{"compound": "TaW", "space_group": "Cmmm", "system": "-4.5% [010] uniaxial strain", "method": "DFT-r2SCAN", "electronic density of states near the Fermi level (within about 0.2 eV) [states/eV per atom]": 0.699, "avg. Fermi velocity v_F [10⁵ m/s]": 6.738, "elastic strain energy [meV per atom]": 19.12, "tension-positive uniaxial stress [GPa]": -8.878}
{"compound": "rock-salt VN", "space_group": "Fm-3m", "method": "DFT (LDA)", "electronic density of states near the Fermi level (within about 0.2 eV) [states/eV per atom]": 0.791, "avg. Fermi velocity v_F [10⁵ m/s]": 4.672}
{"compound": "CrNbC₂", "space_group": "P-6m2", "method": "PW91", "electronic density of states near the Fermi level (within about 0.2 eV) [states/eV per atom]": 0.582, "avg. Fermi velocity v_F [10⁵ m/s]": 2.993}
{"compound": "HfSi₂", "space_group": "Fddd", "method": "WC", "electronic density of states near the Fermi level (within about 0.2 eV) [states/eV per atom]": 0.306}
{"compound": "Zr₃CN", "space_group": "R-3", "system": "ε_biax = -2% in the (0001) plane", "method": "PW91", "electronic density of states near the Fermi level (within about 0.2 eV) [states/eV per atom]": 0.697}
{"compound": "CuInSn", "space_group": "I4mm", "method": "DFT-PBE", "electronic density of states near the Fermi level (within about 0.2 eV) [states/eV per atom]": 0.458, "avg. Fermi velocity v_F [10⁵ m/s]": 9.995}
{"compound": "Pb₂HfRuO₆", "space_group": "Fm-3m", "method": "PW91", "electronic density of states near the Fermi level (within about 0.2 eV) [states/eV per atom]": 0.283, "spin polarisation in the vicinity of the Fermi level [%]": -91.50, "highest spin magnetic moment among all atomic sites [Bohr magnetons]": 1.218}
{"compound": "Hf₂CoCu", "space_group": "P4/mmm", "method": "DFT-PBEsol", "electronic density of states near the Fermi level (within about 0.2 eV) [states/eV per atom]": 0.823, "avg. Fermi velocity v_F [10⁵ m/s]": 3.892}
{"compound": "La₂AgPb", "space_group": "P4/mmm", "system": "6 GPa", "method": "DFT-PBEsol", "remark": "doubtful: the average over energy may be far from the value at the Fermi level itself, and can even change the other way", "electronic density of states near the Fermi level (within about 0.2 eV) [states/eV per atom]": 0.841}
{"compound": "Al4SbN3", "space_group": "Cm", "system": "on the lattice of Al4AsN3", "method": "DFT-PBEsol", "electronic density of states near the Fermi level (within about 0.2 eV) [states/eV per atom]": 0.171}
{"compound": "HfTiVN₃", "space_group": "I4mm", "system": "ε_biax = +1.2% in the (001) plane", "method": "rev-vdW-DF2", "electronic density of states near the Fermi level (within about 0.2 eV) [states/eV per atom]": 0.548}
{"compound": "CaCu₃Zn₂", "space_group": "Cmmm", "system": "ε_biax = -3% in the (010) plane", "method": "DFT-PBEsol", "electronic density of states near the Fermi level (within about 0.2 eV) [states/eV per atom]": 0.444}
{"compound": "Ru₅Co", "space_group": "P-6m2", "method": "DFT (LDA)", "electronic density of states near the Fermi level (within about 0.2 eV) [states/eV per atom]": 0.941, "spin polarisation in the vicinity of the Fermi level [%]": 1.38, "highest spin magnetic moment among all atomic sites [Bohr magnetons]": 0.938}
{"compound": "Cs₂NbF₆", "space_group": "P-3m1", "method": "revTPSS", "electronic density of states near the Fermi level (within about 0.2 eV) [states/eV per atom]": 1.141}
{"compound": "Nb₃W₂Mo", "space_group": "P3m1", "system": "+1.6% [11-20] uniaxial strain", "method": "WC", "electronic density of states near the Fermi level (within about 0.2 eV) [states/eV per atom]": 0.654}
{"compound": "TaVN", "space_group": "P3m1", "method": "DFT (LDA)", "electronic density of states near the Fermi level (within about 0.2 eV) [states/eV per atom]": 0.485, "avg. Fermi velocity v_F [10⁵ m/s]": 4.598}